Relaxed structures from a DFT study of Pt on S's site in free-standing monolayer 1T-HfS2

They can include metastable forms and reference structures, such as a clean host or a free molecule. Learned potentials proposed many of the starting structures, and made any amorphous part.

A slab (Hf36PtS71, charge +2), relaxed in r2SCAN+rVV10:
108
Lattice="21.7999 0 0 -10.8999 18.8793 0 0 0 19" pbc="T T F"
S 3.751 4.264 7.949
S 17.956 4.311 7.949
S 10.895 16.539 7.949
S 1.819 1.035 7.987
S 5.494 1.067 8.05
S -0.011 4.204 7.987
S -1.85 7.377 8.029
S -7.252 16.734 8.028
S 9.105 1.062 8.113
S 12.725 1.055 8.143
S 7.276 4.205 8.125
S 10.886 4.2 8.143
S 14.481 4.208 8.126
S 5.463 7.346 8.126
S 12.679 7.34 8.133
S 1.855 7.371 8.051
S 16.278 7.381 8.069
S -3.654 10.499 8.066
S 0.012 10.512 8.064
S 3.656 10.501 8.114
S 7.264 10.474 8.143
S 10.879 10.456 8.133
S 14.503 10.471 8.091
S -5.451 13.61 8.066
S -1.802 13.643 8.079
S 1.836 13.649 8.116
S 5.46 13.639 8.144
S 9.068 13.584 8.127
S 12.715 13.552 8.069
S -3.607 16.78 8.063
S 0.022 16.791 8.115
S 16.363 1.038 8.164
S 20.063 1.096 8.243
S 9.071 7.335 8.151
S 3.649 16.79 8.151
S 7.265 16.798 8.165
Hf 2.013 3.261 9.191
Hf -2.008 3.481 9.248
Hf -10.705 18.546 9.247
Hf 0.008 6.369 9.415
Hf -7.197 18.847 9.415
Hf 18.075 6.43 9.488
Hf -1.818 9.481 9.47
Hf 1.814 9.475 9.504
Hf 16.321 9.476 9.526
Hf 14.55 12.542 9.526
Hf -3.62 12.593 9.501
Hf 0.005 12.603 9.526
Hf 12.79 15.584 9.487
Hf -5.414 15.71 9.47
Hf -1.799 15.728 9.525
Hf -3.604 18.858 9.504
Hf 14.503 0 9.585
Hf 5.524 3.133 9.551
Hf 9.102 3.147 9.573
Hf 12.693 3.152 9.589
Hf 16.277 3.18 9.56
Hf 7.272 6.295 9.593
Hf 10.883 6.295 9.595
Hf 14.485 6.312 9.569
Hf 3.661 6.364 9.552
Hf 9.076 9.423 9.596
Hf 12.696 9.428 9.576
Hf 5.461 9.456 9.575
Hf 10.891 12.536 9.569
Hf 3.629 12.588 9.565
Hf 7.261 12.564 9.589
Hf 1.818 15.733 9.565
Hf 5.435 15.707 9.585
Hf 9.076 15.656 9.564
Hf 7.191 18.837 9.618
Hf -0.001 18.874 9.563
Pt 20.374 1.271 10.573
S 3.521 2.117 10.815
S 1.777 5.137 10.816
S -1.83 5.289 10.858
S -3.63 8.427 10.947
S -0.012 8.376 10.911
S -1.817 11.533 10.944
S -7.233 14.668 10.947
S -3.637 14.685 10.943
S -9.05 17.796 10.858
S -5.469 17.827 10.91
S 7.242 2.069 10.985
S 10.882 2.088 11.017
S 14.522 2.112 11.013
S 18.137 2.27 10.978
S 5.412 5.222 10.977
S 9.067 5.23 11.026
S 12.708 5.25 11.023
S 16.35 5.299 10.959
S 3.597 8.383 10.986
S 7.247 8.383 11.026
S 10.894 8.387 11.029
S 14.538 8.408 10.991
S -5.434 11.546 10.966
S 1.801 11.528 10.975
S 5.433 11.527 11.018
S 9.085 11.527 11.023
S 12.734 11.532 10.991
S -0.008 14.679 10.981
S 3.629 14.68 11.016
S 7.273 14.667 11.014
S 10.949 14.656 10.96
S 9.218 17.718 10.982
S -1.832 17.821 10.974
S 1.811 17.828 11.015
S 5.451 17.831 11.051

A slab (Hf36PtS71, charge +2), relaxed in r2SCAN+rVV10:
108
Lattice="21.7999 0 0 -10.8999 18.8793 0 0 0 19" pbc="T T F"
S 0.002 4.239 7.755
S 1.862 0.953 7.869
S 19.941 0.954 7.867
S -1.874 7.39 7.945
S 1.876 7.389 7.945
S 10.901 16.635 7.872
S 3.748 4.149 8.027
S 18.053 4.15 8.026
S 0.001 10.563 8.038
S 9.065 13.515 7.997
S 12.737 13.516 7.998
S 5.517 7.323 8.117
S 16.284 7.324 8.116
S 7.281 10.443 8.101
S 10.901 10.38 8.098
S 14.52 10.444 8.102
S -3.659 10.536 8.065
S 3.661 10.535 8.063
S -5.439 13.681 8.127
S 5.441 13.68 8.124
S -7.241 16.802 8.113
S 7.244 16.802 8.11
S 7.419 4.228 8.168
S 14.383 4.228 8.165
S 9.107 7.284 8.226
S 12.693 7.284 8.226
S -1.82 13.717 8.166
S 1.821 13.717 8.164
S 5.356 1.08 8.336
S 16.446 1.082 8.335
S 10.9 4.17 8.339
S 0 16.835 8.275
S -3.643 16.854 8.26
S 3.644 16.854 8.256
S 9.075 1.071 8.354
S 12.726 1.071 8.352
Hf -1.781 3.172 9.111
Hf 1.783 3.171 9.114
Hf 10.901 18.756 9.199
Hf 0.001 6.349 9.299
Hf 5.666 3.288 9.438
Hf 16.135 3.289 9.438
Hf -1.81 9.472 9.431
Hf 1.812 9.472 9.431
Hf 9.089 15.636 9.371
Hf 12.713 15.638 9.374
Hf -3.613 6.328 9.461
Hf 3.615 6.327 9.463
Hf -5.432 9.457 9.512
Hf 5.434 9.456 9.511
Hf 10.901 12.549 9.456
Hf 7.259 12.558 9.51
Hf 14.542 12.559 9.512
Hf 9.092 9.45 9.588
Hf 12.709 9.451 9.588
Hf -3.631 12.603 9.555
Hf 0.001 12.619 9.558
Hf 3.632 12.602 9.552
Hf -5.475 15.721 9.627
Hf 5.476 15.72 9.622
Hf -7.42 18.816 9.615
Hf 7.423 18.815 9.612
Hf 7.217 0.007 9.749
Hf 14.585 0.006 9.745
Hf 10.9 6.308 9.75
Hf 7.288 6.382 9.685
Hf 14.513 6.383 9.683
Hf -1.833 15.751 9.683
Hf 1.834 15.751 9.681
Hf 0.001 18.856 9.747
Hf 9.135 3.139 9.813
Hf 12.666 3.139 9.811
S -1.743 5.187 10.705
S 1.743 5.187 10.707
S 0.001 8.352 10.819
S 10.9 14.619 10.847
S -9.252 17.653 10.845
S 9.253 17.652 10.843
Pt 0.003 1.879 10.94
S -3.586 8.372 10.906
S 3.588 8.373 10.906
S -1.814 11.506 10.947
S 1.816 11.506 10.946
S -7.339 14.65 10.944
S 7.339 14.65 10.94
S 5.371 5.216 10.968
S 16.43 5.217 10.966
S 7.227 8.439 11.045
S 14.574 8.438 11.045
S -5.449 11.525 10.966
S 5.451 11.526 10.965
S 9.09 11.548 10.96
S 12.711 11.548 10.961
S 2.412 1.888 11.122
S 19.395 1.887 11.12
S 7.155 2.179 11.115
S 14.645 2.178 11.113
S 10.901 8.445 11.079
S -3.672 14.666 11.056
S 0.002 14.665 11.069
S 3.675 14.667 11.053
S -5.595 17.852 11.081
S 5.597 17.852 11.077
S 10.901 2.091 11.245
S 9.05 5.287 11.163
S 12.752 5.286 11.161
S -1.855 17.831 11.165
S 1.859 17.831 11.163

A slab (Hf36PtS71, charge +2, net moment 2 μB), relaxed in r2SCAN+rVV10:
108
Lattice="21.7999 0 0 -10.8999 18.8793 0 0 0 19" pbc="T T F"
S 19.986 0.908 7.774
S 0.124 4.262 7.776
S 17.939 4.327 7.829
S 1.785 1.068 8.094
S 16.31 1.071 8.071
S 3.727 4.245 8.109
S -1.855 7.364 8.075
S 1.915 7.387 8.096
S 7.277 16.674 8.094
S 10.904 16.68 8.111
S 5.454 1.074 8.219
S 12.686 1.083 8.218
S 14.473 4.236 8.212
S 16.286 7.373 8.214
S -3.677 10.498 8.221
S 0.001 10.505 8.165
S 3.673 10.491 8.221
S -1.839 13.644 8.22
S 1.819 13.633 8.202
S 5.468 13.599 8.22
S -7.287 16.766 8.22
S -3.653 16.792 8.235
S -0.019 16.795 8.218
S 3.619 16.771 8.163
S 9.07 1.077 8.262
S 7.276 4.216 8.293
S 10.891 4.221 8.308
S 9.095 7.348 8.344
S 5.499 7.351 8.264
S 12.696 7.354 8.329
S 7.296 10.472 8.3
S 10.902 10.477 8.344
S 14.507 10.484 8.31
S -5.48 13.632 8.264
S 9.1 13.589 8.264
S 12.705 13.618 8.294
Hf 19.908 3.19 8.703
Hf 1.905 3.245 9.33
Hf 10.859 18.761 9.333
Hf 0.04 6.344 9.356
Hf 7.241 18.822 9.354
Hf 16.318 3.172 9.496
Hf 18.13 6.306 9.5
Hf 3.614 0.011 9.591
Hf 3.666 6.343 9.642
Hf -1.818 9.459 9.578
Hf 1.819 9.468 9.597
Hf -0.007 12.597 9.627
Hf 1.803 15.732 9.627
Hf 5.427 15.716 9.595
Hf 9.055 15.685 9.64
Hf 3.615 18.871 9.575
Hf 10.889 -0.002 9.667
Hf 5.479 3.14 9.696
Hf 9.088 3.149 9.731
Hf 12.704 3.142 9.711
Hf 14.514 6.306 9.723
Hf -5.453 9.453 9.712
Hf 5.461 9.454 9.713
Hf -3.637 12.597 9.67
Hf 3.627 12.59 9.653
Hf 7.261 12.572 9.713
Hf 14.533 12.582 9.733
Hf -9.066 15.712 9.697
Hf -5.452 15.742 9.673
Hf -1.824 15.736 9.662
Hf -3.642 18.875 9.673
Hf 7.278 6.298 9.763
Hf 10.897 6.296 9.786
Hf 9.088 9.437 9.791
Hf 12.713 9.443 9.788
Hf 10.901 12.577 9.762
S 18.441 2.131 10.693
S -1.707 4.985 10.694
S 1.716 5.175 10.889
S -0.008 8.293 10.941
S 5.53 17.886 10.939
S 9.09 17.952 10.889
S 14.638 2.096 11.02
S 3.474 2.156 10.966
Pt -0.953 2.641 11.021
S 16.448 5.186 11.005
S -3.58 8.299 11.023
S -9.213 17.942 10.967
S 7.229 2.089 11.139
S 10.913 2.079 11.142
S 5.388 5.24 11.122
S 3.585 8.379 11.088
S -5.427 11.535 11.144
S -1.805 11.5 11.062
S 1.8 11.521 11.065
S 5.424 11.552 11.132
S -7.279 14.722 11.14
S -3.64 14.693 11.106
S 0.005 14.681 11.077
S 3.64 14.707 11.064
S 7.252 14.733 11.087
S 10.872 14.741 11.123
S -1.826 17.832 11.105
S 1.854 17.839 11.06
S -5.514 17.868 11.08
S 9.073 5.227 11.198
S 12.752 5.22 11.174
S 7.236 8.396 11.19
S 10.904 8.389 11.226
S 14.572 8.371 11.176
S 9.064 11.563 11.191
S 12.725 11.556 11.199

A slab (Hf36PtS71, charge +2), relaxed in r2SCAN+rVV10:
108
Lattice="21.7999 0 0 -10.8999 18.8793 0 0 0 19" pbc="T T F"
S 1.835 1.039 7.979
S 19.965 1.039 7.979
S 16.335 1.054 8.05
S 0 4.219 7.977
S 3.658 4.213 8.035
S 18.141 4.212 8.034
S -1.827 7.356 8.049
S 10.899 16.755 8.037
S 5.464 1.054 8.05
S 9.088 1.053 8.078
S 12.711 1.053 8.078
S 7.276 4.202 8.074
S 10.899 4.2 8.085
S 14.523 4.201 8.073
S 9.086 7.347 8.087
S 12.713 7.347 8.086
S 1.827 7.356 8.05
S 5.458 7.352 8.076
S 16.341 7.351 8.073
S -3.638 10.494 8.078
S 0 10.497 8.075
S 3.638 10.495 8.081
S 7.268 10.49 8.088
S 10.899 10.487 8.088
S 14.53 10.49 8.085
S -5.45 13.632 8.078
S -1.817 13.637 8.083
S 1.817 13.637 8.085
S 5.449 13.631 8.081
S 9.08 13.627 8.077
S 12.718 13.627 8.076
S -7.263 16.77 8.051
S -3.629 16.781 8.074
S 0 16.784 8.083
S 3.628 16.78 8.075
S 7.262 16.769 8.052
Hf 0 0.031 9.417
Hf -1.794 3.135 9.413
Hf 1.792 3.135 9.413
Hf 3.63 0.004 9.461
Hf 7.264 0.004 9.507
Hf 10.9 0.005 9.521
Hf 14.535 0.004 9.508
Hf 18.17 0.005 9.46
Hf 9.079 3.15 9.52
Hf 12.719 3.149 9.519
Hf 5.439 3.15 9.493
Hf 16.359 3.151 9.492
Hf -3.63 6.286 9.492
Hf 0 6.292 9.459
Hf 3.629 6.286 9.494
Hf 7.264 6.294 9.516
Hf 10.9 6.294 9.527
Hf 14.535 6.294 9.513
Hf -5.45 9.439 9.519
Hf -1.818 9.439 9.507
Hf 1.817 9.439 9.509
Hf 5.449 9.439 9.523
Hf 9.082 9.442 9.529
Hf 12.717 9.443 9.527
Hf -7.27 12.591 9.521
Hf -3.636 12.587 9.521
Hf 0 12.587 9.521
Hf 3.635 12.587 9.525
Hf 7.269 12.591 9.524
Hf 10.899 12.591 9.517
Hf -5.454 15.736 9.508
Hf -1.818 15.735 9.52
Hf 1.818 15.736 9.521
Hf 5.453 15.736 9.511
Hf 9.089 15.744 9.496
Hf 12.709 15.743 9.495
S 3.601 2.101 10.898
S 7.255 2.101 10.944
S 14.544 2.101 10.944
S 18.198 2.101 10.897
S -1.801 5.219 10.896
S 1.8 5.219 10.897
S 5.439 5.24 10.943
S 16.36 5.241 10.941
S -3.629 8.382 10.944
S -0.001 8.374 10.929
S 3.627 8.382 10.946
S -7.273 14.695 10.945
S 7.272 14.696 10.947
S 10.9 14.698 10.944
S -5.466 17.842 10.929
S 5.465 17.843 10.93
S -9.1 17.861 10.9
S 9.098 17.861 10.899
Pt 0 2.102 11.023
S 10.9 2.101 10.959
S 9.079 5.246 10.961
S 12.721 5.246 10.96
S 7.265 8.389 10.963
S 10.9 8.392 10.966
S 14.535 8.389 10.96
S -5.451 11.538 10.959
S -1.818 11.533 10.955
S 1.815 11.533 10.957
S 5.45 11.539 10.962
S 9.085 11.543 10.964
S 12.715 11.543 10.962
S -3.639 14.689 10.954
S -0.001 14.686 10.959
S 3.637 14.69 10.957
S -1.823 17.836 10.954
S 1.821 17.836 10.955

A slab (Hf36PtS71), relaxed in r2SCAN+rVV10:
108
Lattice="21.7999 0 0 -10.8999 18.8793 0 0 0 19" pbc="T T F"
S 1.841 1.033 7.988
S 19.959 1.034 7.989
S 0 4.224 7.986
S 5.467 1.056 8.082
S 9.088 1.056 8.116
S 12.71 1.056 8.115
S 16.332 1.056 8.08
S 3.669 4.216 8.059
S 7.278 4.203 8.118
S 10.9 4.202 8.131
S 14.521 4.204 8.117
S 18.131 4.216 8.058
S 5.461 7.349 8.118
S 9.087 7.346 8.137
S 12.712 7.346 8.137
S 16.337 7.35 8.117
S -1.832 7.355 8.079
S 1.832 7.354 8.079
S -3.643 10.492 8.115
S 0 10.494 8.103
S 3.642 10.491 8.114
S 7.272 10.486 8.132
S 10.899 10.485 8.138
S 14.527 10.487 8.133
S -5.454 13.628 8.118
S -1.82 13.635 8.114
S 1.818 13.635 8.113
S 5.453 13.628 8.116
S 9.084 13.622 8.12
S 12.716 13.622 8.12
S 10.9 16.743 8.064
S -7.264 16.763 8.083
S -3.631 16.78 8.107
S -0.001 16.784 8.114
S 3.63 16.78 8.105
S 7.265 16.763 8.082
Hf 0.001 0.026 9.418
Hf -1.802 3.137 9.409
Hf 1.798 3.137 9.406
Hf 3.634 0 9.485
Hf 7.266 0.001 9.54
Hf 14.534 0.001 9.538
Hf 18.167 0.002 9.482
Hf 5.441 3.146 9.529
Hf 16.354 3.149 9.527
Hf -3.63 6.288 9.528
Hf 0.002 6.295 9.48
Hf 3.631 6.288 9.531
Hf -1.818 9.439 9.536
Hf 1.817 9.44 9.536
Hf 0 12.587 9.547
Hf -5.452 15.733 9.541
Hf -1.818 15.733 9.548
Hf 1.817 15.733 9.547
Hf 5.451 15.734 9.539
Hf 9.088 15.742 9.533
Hf 12.71 15.74 9.53
Hf 10.9 0.002 9.553
Hf 9.08 3.148 9.561
Hf 12.717 3.147 9.562
Hf 7.266 6.293 9.563
Hf 10.9 6.294 9.576
Hf 14.534 6.294 9.564
Hf -5.45 9.439 9.562
Hf 5.45 9.439 9.562
Hf 9.082 9.44 9.578
Hf 12.716 9.441 9.577
Hf -7.269 12.589 9.566
Hf -3.635 12.587 9.555
Hf 3.635 12.587 9.553
Hf 7.269 12.589 9.563
Hf 10.898 12.588 9.565
S 3.586 2.1 10.917
S 18.212 2.099 10.916
S -1.794 5.205 10.915
S 1.792 5.205 10.915
S -9.106 17.872 10.92
S 9.104 17.871 10.92
Pt 0.001 2.103 11.008
S 7.25 2.096 10.98
S 10.9 2.095 10.996
S 14.55 2.096 10.979
S 5.433 5.236 10.979
S 9.077 5.241 11.005
S 12.722 5.241 11.005
S 16.366 5.235 10.978
S -3.622 8.378 10.978
S 0 8.368 10.953
S 3.622 8.379 10.979
S 7.26 8.388 11.006
S 10.899 8.391 11.014
S 14.539 8.388 11.006
S -5.447 11.539 10.998
S -1.814 11.531 10.983
S 1.814 11.531 10.982
S 5.446 11.54 10.996
S 9.082 11.545 11.007
S 12.716 11.544 11.008
S -7.273 14.7 10.982
S -3.637 14.689 10.985
S 0 14.684 10.984
S 3.637 14.689 10.983
S 7.271 14.7 10.981
S 10.9 14.704 10.982
S -5.471 17.843 10.957
S -1.823 17.832 10.984
S 1.823 17.832 10.983
S 5.47 17.843 10.955

A slab (Hf36PtS71, charge +1, net moment 1 μB), relaxed in r2SCAN+rVV10:
108
Lattice="21.7999 0 0 -10.8999 18.8793 0 0 0 19" pbc="T T F"
S 1.836 1.036 7.983
S 19.962 1.037 7.985
S -0.001 4.22 7.983
S 3.661 4.212 8.044
S 18.138 4.212 8.043
S 10.899 16.75 8.047
S 5.463 1.054 8.063
S 9.086 1.052 8.091
S 12.711 1.052 8.09
S 16.334 1.053 8.061
S 7.275 4.2 8.089
S 10.898 4.198 8.099
S 14.522 4.2 8.087
S 5.457 7.349 8.088
S 9.085 7.345 8.1
S 12.712 7.345 8.1
S 16.34 7.349 8.087
S -1.829 7.354 8.06
S 1.827 7.353 8.06
S -3.64 10.492 8.09
S -0.001 10.494 8.083
S 3.637 10.492 8.09
S 7.268 10.488 8.099
S 10.899 10.486 8.101
S 14.53 10.489 8.099
S -5.452 13.63 8.092
S -1.819 13.635 8.093
S 1.816 13.635 8.092
S 5.449 13.631 8.091
S 9.081 13.625 8.089
S 12.717 13.626 8.09
S -7.264 16.767 8.064
S -3.632 16.78 8.086
S -0.002 16.783 8.093
S 3.629 16.78 8.085
S 7.262 16.767 8.062
Hf 0 0.027 9.416
Hf -1.799 3.136 9.413
Hf 1.794 3.136 9.411
Hf 3.631 0.001 9.468
Hf 7.264 0.002 9.52
Hf 10.899 0.003 9.531
Hf 14.534 0.002 9.519
Hf 18.167 0.003 9.468
Hf 5.438 3.148 9.508
Hf 9.078 3.148 9.533
Hf 12.717 3.148 9.533
Hf 16.356 3.149 9.505
Hf -3.631 6.286 9.506
Hf 0 6.293 9.466
Hf 3.629 6.286 9.507
Hf 7.264 6.293 9.528
Hf 10.899 6.293 9.539
Hf 14.534 6.293 9.528
Hf -5.451 9.438 9.532
Hf -1.819 9.438 9.517
Hf 1.816 9.439 9.517
Hf 5.449 9.438 9.532
Hf 9.081 9.441 9.54
Hf 12.716 9.441 9.539
Hf -7.271 12.589 9.536
Hf -3.637 12.586 9.532
Hf -0.001 12.586 9.528
Hf 3.634 12.586 9.531
Hf 7.268 12.589 9.533
Hf 10.898 12.589 9.53
Hf -5.454 15.734 9.521
Hf -1.819 15.734 9.528
Hf 1.816 15.734 9.528
Hf 5.451 15.734 9.519
Hf 9.087 15.743 9.509
Hf 12.707 15.741 9.509
S 3.594 2.099 10.906
S 18.202 2.099 10.905
S -1.8 5.213 10.904
S 1.797 5.213 10.904
S -0.001 8.371 10.937
S -5.469 17.842 10.94
S 5.466 17.842 10.938
S -9.104 17.864 10.908
S 9.1 17.863 10.907
Pt 0 2.1 11.017
S 7.252 2.099 10.957
S 10.899 2.098 10.97
S 14.545 2.099 10.955
S 5.437 5.239 10.954
S 9.078 5.245 10.973
S 12.719 5.244 10.972
S 16.36 5.238 10.953
S -3.628 8.38 10.955
S 3.625 8.381 10.955
S 7.262 8.389 10.973
S 10.898 8.391 10.977
S 14.535 8.388 10.972
S -5.45 11.537 10.971
S -1.816 11.532 10.963
S 1.814 11.532 10.962
S 5.448 11.538 10.97
S 9.083 11.542 10.974
S 12.713 11.541 10.974
S -7.274 14.696 10.958
S -3.639 14.688 10.964
S -0.001 14.684 10.965
S 3.636 14.688 10.963
S 7.271 14.696 10.957
S 10.898 14.698 10.956
S -1.824 17.833 10.964
S 1.821 17.833 10.963

A slab (Hf36PtS71, charge +2), relaxed in HSE06:
108
Lattice="21.8967 0 0 -10.9484 18.9631 0 0 0 19" pbc="T T F"
S 0 4.231 7.76
S 10.949 16.701 7.834
S 1.873 0.944 7.859
S 20.024 0.946 7.86
S -1.881 7.402 7.935
S 1.88 7.402 7.935
S 9.1 13.563 7.949
S 3.769 4.149 8.027
S 18.129 4.148 8.027
S -3.672 10.567 8.039
S 0 10.597 8.021
S 3.671 10.568 8.039
S 12.797 13.564 7.95
S 5.539 7.338 8.097
S 16.358 7.338 8.097
S 10.948 10.41 8.053
S 7.309 10.474 8.063
S 14.587 10.474 8.064
S -5.457 13.733 8.096
S 5.457 13.734 8.095
S -1.826 13.771 8.15
S 1.825 13.771 8.149
S -7.269 16.873 8.092
S 7.27 16.875 8.091
S 7.46 4.234 8.156
S 14.432 4.236 8.152
S 9.148 7.299 8.201
S 12.747 7.299 8.2
S 5.375 1.078 8.346
S 16.522 1.077 8.345
S 10.947 4.173 8.332
S -3.656 16.924 8.252
S 0 16.902 8.273
S 3.656 16.925 8.251
S 9.114 1.063 8.357
S 12.782 1.062 8.356
Hf -1.795 3.166 9.113
Hf 1.797 3.165 9.112
Hf 10.949 18.819 9.173
Hf 0 6.36 9.293
Hf 9.129 15.689 9.325
Hf 12.768 15.689 9.327
Hf 5.703 3.297 9.43
Hf 16.19 3.298 9.423
Hf -3.631 6.343 9.446
Hf 3.63 6.344 9.447
Hf -1.819 9.501 9.41
Hf 1.819 9.502 9.409
Hf 10.949 12.59 9.401
Hf -5.457 9.486 9.478
Hf 5.457 9.487 9.478
Hf 9.132 9.483 9.546
Hf 12.765 9.483 9.545
Hf -3.648 12.647 9.525
Hf 3.648 12.647 9.524
Hf 7.29 12.602 9.464
Hf 14.607 12.602 9.465
Hf 0 12.663 9.538
Hf -5.501 15.778 9.6
Hf 5.501 15.778 9.599
Hf -7.462 18.88 9.61
Hf 7.464 18.88 9.61
Hf 10.948 6.328 9.729
Hf 7.323 6.403 9.662
Hf 14.572 6.404 9.66
Hf -1.842 15.807 9.672
Hf 1.842 15.808 9.671
Hf 0 18.927 9.747
Hf -3.701 18.956 9.749
Hf 3.702 18.957 9.747
Hf 9.178 3.143 9.806
Hf 12.716 3.143 9.804
S -1.755 5.196 10.693
S 1.755 5.194 10.693
S 0 8.379 10.798
S 10.948 14.666 10.793
S -9.301 17.703 10.813
S 9.3 17.701 10.813
Pt 0.006 1.85 10.949
S 5.404 5.235 10.95
S 16.491 5.233 10.946
S -3.608 8.402 10.879
S 3.607 8.403 10.879
S -1.826 11.545 10.919
S 1.826 11.545 10.919
S -5.48 11.564 10.926
S 5.479 11.565 10.925
S 9.133 11.591 10.908
S 12.763 11.59 10.908
S -7.378 14.696 10.899
S 7.378 14.696 10.898
S 7.263 8.474 11.009
S 10.948 8.481 11.04
S 14.633 8.473 11.009
S -3.694 14.714 11.029
S 3.694 14.714 11.028
S 2.402 1.866 11.113
S 19.509 1.864 11.115
S 7.192 2.182 11.107
S 14.705 2.184 11.103
S 9.091 5.307 11.144
S 12.805 5.306 11.142
S 0.001 14.714 11.052
S -5.622 17.907 11.065
S 5.623 17.908 11.064
S 10.948 2.091 11.24
S -1.865 17.894 11.158
S 1.866 17.895 11.157

A slab (Hf36PtS71), relaxed in HSE06:
108
Lattice="21.8967 0 0 -10.9484 18.9631 0 0 0 19" pbc="T T F"
S 1.848 1.041 7.982
S 20.049 1.041 7.983
S 0 4.241 7.983
S 5.492 1.061 8.073
S 9.129 1.061 8.107
S 12.767 1.061 8.107
S 16.405 1.061 8.072
S 3.683 4.234 8.052
S 7.311 4.222 8.109
S 10.948 4.221 8.124
S 14.586 4.222 8.109
S 18.214 4.234 8.052
S -1.839 7.386 8.073
S 1.839 7.386 8.072
S 5.486 7.382 8.109
S 9.128 7.378 8.129
S 12.768 7.378 8.13
S 16.41 7.382 8.11
S -3.658 10.537 8.108
S 0 10.539 8.097
S 3.658 10.537 8.107
S 7.304 10.532 8.124
S 10.948 10.531 8.129
S 14.593 10.533 8.124
S -5.477 13.688 8.108
S -1.827 13.694 8.106
S 1.827 13.695 8.106
S 5.478 13.688 8.107
S 9.124 13.682 8.109
S 12.773 13.682 8.109
S -7.296 16.839 8.073
S 7.297 16.839 8.072
S 10.949 16.82 8.053
S -3.646 16.855 8.097
S 0 16.859 8.106
S 3.646 16.855 8.097
Hf 0.001 0.026 9.407
Hf -1.808 3.15 9.405
Hf 1.806 3.151 9.402
Hf 3.65 0 9.472
Hf 7.299 0.001 9.527
Hf 10.949 0.002 9.542
Hf 14.598 0.002 9.526
Hf 18.247 0.001 9.47
Hf 5.466 3.161 9.517
Hf 16.428 3.163 9.516
Hf -3.646 6.315 9.517
Hf 0.002 6.322 9.471
Hf 3.648 6.316 9.517
Hf -1.826 9.481 9.526
Hf 1.826 9.481 9.526
Hf -3.651 12.642 9.543
Hf 0 12.642 9.536
Hf 3.651 12.642 9.542
Hf -9.13 15.81 9.515
Hf -5.476 15.802 9.527
Hf -1.825 15.803 9.536
Hf 1.825 15.803 9.535
Hf 5.476 15.803 9.526
Hf 9.129 15.811 9.517
Hf 9.121 3.162 9.551
Hf 12.774 3.162 9.551
Hf 7.298 6.321 9.551
Hf 10.948 6.322 9.565
Hf 14.599 6.322 9.552
Hf -5.474 9.48 9.551
Hf 5.475 9.481 9.551
Hf 9.123 9.482 9.565
Hf 12.773 9.483 9.565
Hf -7.301 12.644 9.552
Hf 7.301 12.645 9.551
Hf 10.948 12.644 9.551
S 3.605 2.107 10.903
S 18.291 2.107 10.903
S -1.802 5.23 10.902
S 1.802 5.229 10.902
S 0 8.405 10.94
S -9.145 17.949 10.903
S -5.494 17.922 10.94
S 5.494 17.922 10.939
S 9.145 17.949 10.903
Pt 0.002 2.108 11.018
S 7.282 2.105 10.964
S 10.948 2.104 10.981
S 14.614 2.105 10.964
S 5.457 5.259 10.963
S 9.118 5.265 10.991
S 12.778 5.265 10.991
S 16.439 5.258 10.963
S -3.639 8.415 10.964
S 3.639 8.415 10.964
S 7.293 8.426 10.991
S 10.948 8.429 10.999
S 14.604 8.426 10.991
S -5.471 11.591 10.982
S -1.822 11.582 10.968
S 1.823 11.582 10.968
S 5.471 11.591 10.981
S 9.123 11.596 10.991
S 12.773 11.596 10.991
S 0 14.75 10.969
S -7.305 14.765 10.964
S -3.653 14.755 10.968
S 3.654 14.754 10.967
S 7.305 14.765 10.964
S 10.948 14.769 10.963
S -1.831 17.911 10.968
S 1.831 17.911 10.967
